Computed values

amorphous InGaZnO4 of low density (5.53 g/cm³), Zn atom (bonded to 4 O; to 5 O without the defect; 2.38 Å from the defect) at an O vacancy holding one H (charge -1; as H on metal; the missing O was bonded to 1 In, 1 Ga and 2 Zn; nearest metals Zn at 1.9 Å, Ga at 1.9 Å, In at 2.3 Å, Zn at 2.4 Å and Ga at 3.5 Å)
functional: LAK on r2SCAN geometries
remark: such values missed their lab check; a learned potential made the glass; it may ionize in a larger cell; metals trap two of the electrons, and in HSE06 such forms are almost never as stable as charge +1
quadrupole coupling C_Q of ⁶⁷Zn: -15.6 MHz